DFT results

Hf₂Sn₂S₇Se (Cm), (001) plane strained biaxially by +2% | GGA-PBEsol | unit-cell parameter a: 12.96 angstrom | cell parameter along the b axis: 7.396 angstrom | cell parameter along the c axis: 7.290 angstrom | crystal density: 5.215 g cm⁻³ | avg. NN distance r_NN: 2.547 angstrom | shortest center-to-vertex distance in the Se coordination polyhedron: 2.670 angstrom